{"formula": "amorphous InGaZnO4 of low density (5.53 g/cm³)", "case": "96 O atoms, defect-free, quenched sample 6", "xc": "DFT-r2SCAN", "remark": "not checked against measurements; a learned potential made the glass", "initial-state ΔBE(O 1s), avg. of the 6 atoms bonded to 2 Ga + 1 Zn vs. avg. of all O [eV]": -0.03, "initial-state ΔBE(O 1s), avg. of the 7 atoms bonded to 1 Ga + 2 Zn vs. avg. of all O [eV]": -0.34, "initial-state ΔBE(O 1s), avg. of the 11 atoms bonded to 2 In + 1 Ga vs. avg. of all O [eV]": 0.04, "average O 1s binding energy of the 6 atoms bound to 2 In, 1 Ga and 1 Zn relative to that of all O atoms (initial-state approximation) [eV]": -0.04, "initial-state ΔBE(O 1s), avg. of the 6 atoms bonded to 2 In + 1 Zn vs. avg. of all O [eV]": -0.18, "initial-state ΔBE(O 1s), avg. of the 7 atoms bonded to 2 In + 2 Zn vs. avg. of all O [eV]": -0.03}